When the reaction H2* → 2 H* on Rh(211) precovered with 2.2 (EtCp) per nm² (1.78 nm² cell) is calculated with RPBE//rev-vdW-DF2 (remark: not checked against measurements; it may split as it lands; the search may have missed a lower arrangement of the layer), the reaction energy E_rxn, non-interacting separate adsorbates is -0.71 eV.